{"compound": "ordered Rh5Sn0.5Ge2.5", "space_group": "Pm, no. 6", "method": "PET-OMat-S (machine-learned potential)", "cell volume per atom [A^3/atom]": 15}